Simulation summary

diamond cubic Si (space group Fd$\bar{3}$m, cubic), $\mathrm{O_{i}}$-$\mathrm{Se_{Si}}$ associate, charge +1, spin 1/2, about Cs symmetry, nucleus: Se with 4 Si at 2.43 to 2.59 Å, part of the defect, 2.59 Å from the atom with the most spin / DD-PBE0 on HSE06 geometries (remark: probably depends on the cell's size; the isotropic part lacks core polarization) / isotropic ⁷⁷Se hyperfine coupling a 1392 MHz / axial ⁷⁷Se hyperfine coupling b (A∥ = a + 2b) -7.00 MHz